Calculations on InBiS$_{2}$ in C2/m with GGA-PBEsol yield a shortest bond length from S to its first coordination sphere of 2.581 angstrom and a maximum first-shell bond length around sulfur of 2.775 angstrom.